Simulation summary

Calculations on the reaction Ir(CH2CHCHCH2)(Cp)* → Ir(Cp)* + CH2CHCHCH2* on Ir(211) precovered with 7.7 O per nm² (supercell area of 1.82 nm²) with rev-vdW-DF2 yield a d(Ir–C) at the transition state for the bond being cleaved of 2.69 Å, a magnitude of the imaginary frequency at the transition state in the rigid-slab approximation of 82 cm^-1, a Bader charge on the adsorbate in the transition state (net) of 0.66 e and a change in forward activation energy on including zero-point energy of -0.01 eV.